With GGA-PBE, we obtain for GaAlO3 (0001) (R-3, no. 148) (4.5 Å thick film) a surface energy of 1.0 J/m2.
With PBE+D3(BJ), we obtain for MgSbSe3 (R-3) an electron effective mass of 0.50 m_e.
Calculations on Bi4S3Te3 (C2/m) with PBE+D3(BJ) yield a formation energy of -0.3 eV/atom.
With revTPSS, we obtain for LaY2S3 (Immm, no. 71) (remark: doubtful: it includes the strain energy of another functional's geometry) a formation energy of -2.2 eV/atom.